Simulation summary

We ran DFT-r2SCAN on CsCu5S3 (space group Pmma) and found that its calculated density is 5.39 g/cm³, its energy above the convex hull of competing phases is 11 meV per atom and its cohesive energy is 3.70 eV per atom.
We ran DFT-r2SCAN on KNa2AsO4 (space group I-42m, no. 121) and found that its calculated density is 3.14 g/cm³, its energy above the convex hull of competing phases is -9 meV per atom and its cohesive energy is 4.03 eV per atom.
When Li2AgIn (space group F-43m, no. 216) is calculated with DFT-r2SCAN, the calculated density is 5.61 g/cm³, the energy above the convex hull of competing phases is -5 meV per atom, the cohesive energy is 2.42 eV per atom and the DOS(E_F) is 0.31 per eV per atom.
When MgZnSe2 (space group P-4m2) is calculated with DFT-r2SCAN, the calculated density is 4.19 g/cm³ and the energy above the convex hull of competing phases is 19 meV per atom.
We ran r2SCAN+rVV10 on RbNa2YI6 (space group C2, no. 5) and found that its calculated density is 4.00 g/cm³, its energy above the convex hull of competing phases is 43 meV per atom and its cohesive energy is 3.16 eV per atom.
When CrB-type niobium monoboride is calculated with DFT-r2SCAN, the calculated density is 7.54 g/cm³, the energy above the convex hull of competing phases is -49 meV per atom, the cohesive energy is 7.14 eV per atom and the DOS(E_F) is 0.23 per eV per atom. Experimentally, NbB (Cmcm) has a density of 7.57 g/cm³ (δ, orthorhombic, theoretical density).
When Sr9Bi3N2 (space group P-3m1, no. 164) is calculated with r2SCAN+rVV10, the calculated density is 5.48 g/cm³, the energy above the convex hull of competing phases is 46 meV per atom, the cohesive energy is 3.44 eV per atom and the DOS(E_F) is 0.22 per eV per atom.
When ordered Sr0.25Ca0.75O (space group C2/m, no. 12) is calculated with r2SCAN+U, the calculated density is 3.86 g/cm³ and the energy above the convex hull of competing phases is 24 meV per atom.
When Fe7Ni2 (space group P-3m1, no. 164) is calculated with DFT-r2SCAN, the calculated density is 8.10 g/cm³, the energy above the convex hull of competing phases is 23 meV per atom, the cohesive energy is 4.70 eV per atom and the DOS(E_F) is 0.57 per eV per atom.
When MgAlBO4 (space group Pnma) is calculated with r2SCAN+rVV10, the calculated density is 3.48 g/cm³, the energy above the convex hull of competing phases is -16 meV per atom and the cohesive energy is 6.40 eV per atom. As measured, it has a density of 3.48 g/cm³ (sinhalite, single crystal, natural gem, some iron).
We ran r2SCAN+rVV10 on Mg2Al2Te5 (space group P-3m1, no. 164) and found that its calculated density is 4.58 g/cm³, its energy above the convex hull of competing phases is 32 meV per atom and its cohesive energy is 3.36 eV per atom.
We ran DFT-r2SCAN on Zr2CuGe4 (space group Cmcm) and found that its calculated density is 7.39 g/cm³, its energy above the convex hull of competing phases is -5 meV per atom, its cohesive energy is 4.96 eV per atom and its DOS(E_F) is 0.27 per eV per atom.